DFT results

We ran HSE06 ΔSCF on r²SCAN+rVV10 geometries on a surface Hf atom (bonded to 6 O, and to S of the adsorbate; 3.3 Å below the adsorbate-free surface's top heavy atom) beside intact adsorbed MeSH on amorphous HfO2 surface with OH at an areal density of 6.7 nm⁻² (surface coverage 0.84 nm⁻²) (remark: its lab check passed, but had no case like this; one small patch, and a learned potential made the glass; less sure for a transition metal in a compound) and found that its Hf 4f7/2 BE shift from the substrate signal is 0.22 eV.